Computed values

| compound | space group | system | theory | remark | result |
|---|---|---|---|---|---|
| Rb2Ca2SbBi | P4mm | fixed K2Ca2SbBi cell | SCAN | - | theoretical E_gap 1.80 eV |
| NbSiP | P4/nmm | shear strain of +3% between the [001] and [110] directions | OFR2 | - | N(E) within ~0.2 eV of EF 0.205 states/eV per atom; energy relative to the unstrained structure 1.729 meV/atom; shear stress σs 1.673 GPa |
| CrCu3 | Pm-3m | - | DFT-PBEsol | not the ground state | total magnetic moment per atom 1.03 Bohr magnetons per atom |
| ScBi3Se2Te4 | Pm | - | HSE06+D3(BJ) | - | ΔHf -0.65 eV per atom |